Simulation summary

According to HSE, the C_N defect near the interface of Si3N4 with the polar faces of GaN (1.4 Å deep in GaN, interface 1, Ga-face (0001) GaN/Si3N4) (remark: one site in one model; shallow levels aren't counted) has a stable charge state q at E_F = E_V (GaN) of 1 e and a most stable defect charge when the Fermi energy is at the bottom of the GaN conduction band of -1 e.

At the TASK level, O on N's site with added H near the interface of pseudomorphic Al0.25Ga0.75N on GaN(0001) (4.2 Å deep in GaN, interface 1, Ga-face (0001) GaN/Al0.25Ga0.75N) (remark: one site in one model; shallow levels aren't counted; the passivant doesn't stay bonded at the defect) shows a stable charge state q at E_F = E_V (GaN) of 2 e and a most stable defect charge when the Fermi energy is at the bottom of the GaN conduction band of 0.00 e.